Calculations on indium on the copper site in delafossite YCuO2 (space group R-3m, no. 166) (site fraction 1/13) with DD-r2SCANH yield a computed widest DOS gap near the Fermi level EF of 2.747 eV and a computed energy gap between occupied and unoccupied states of 2.747 eV. As measured, undoped YCuO2 (phase not stated) has an optical gap of 3.5 eV. Calculations on indium on the iron site in cubic FeIr3 (space group Pm-3m, no. 221) (site fraction 1/8) with TM (remark: doubtful) yield a D(E) averaged from about 0.4 eV below to about 0.4 eV above EF of 1.044 states/eV per atom, a total spin moment per cell of 21.28 μ_B and a maximum site-projected spin moment of 2.815 μ_B.